Simulation summary

## 2H-AlN, pair made of a Mg substitutional on Al and a C substitutional on N, charge +1, spin 1/2, about C1 symmetry, nucleus: Al with 4 N at 1.87 to 1.96 Å, 2.91 Å from the atom with the most spin
HSE06 hybrid DFT results
remark: this charge is never the stable one; the isotropic part lacks core polarization
smallest-magnitude principal value of the ²⁷Al hyperfine tensor: 34.3 MHz
intermediate-magnitude principal value of the ²⁷Al hyperfine tensor: 35.1 MHz
largest-magnitude principal value of the ²⁷Al hyperfine tensor: 46.1 MHz